Computed values

Q: What does HSE06 give for a (001) film of Fe4Co3 (about 10 Å thick ({100} on the underlying cubic axes), with Ru for the outermost Fe)?
A: The magnetic moment is 2.41 μB per atom.

Q: What does PBEsol give for LaYAl2O6 (Imm2, No. 44)?
A: The ΔH_mix relative to LaAlO3 (Imma) and YAlO3 (Imma) is 13.13 meV/atom.

Task: estimate the HSE06 result for Sc6Te3S2 (C2).
Answer: calculated band gap 0.00 eV

Task: estimate the rVV10 result for bromine on the selenium site (BrSe) (site 1 of 6) in TaWSSe3 (Cm, No. 8) (1-in-12 replacement).
Answer: substitution energy E_sub -0.70 eV

Q: What does HSE06 give for CdSnAsSb (I212121, No. 24)?
A: The calculated HOMO-LUMO energy gap ΔEHL is 0.045 eV.

Q: What does PBEsol give for a (101) surface slab of NiCuIn4 (approximately 7 Å thick, {111} in cubic notation, with aluminum replacing the outermost indium)?
A: The electronic density of states near the Fermi level (within about 0.2 eV) is 0.330 states/eV per atom.

Task: estimate the r²SCAN result for a (110) surface slab of Sr5MgIn4 (thickness of about 9 Å, with substitution of the outermost In by Ga).
Answer: electronic density of states near the Fermi level (within about 0.2 eV) 0.811 states/eV per atom

Task: estimate the HSE06 result for lithium on the tin site (LiSn) (site 1 of 3) in AuSn4Sb3 (Pmn21, No. 31) (1-in-16 replacement) (remark: doubtful: it includes the strain energy of another functional's geometry).
Answer: substitution energy E_sub -0.66 eV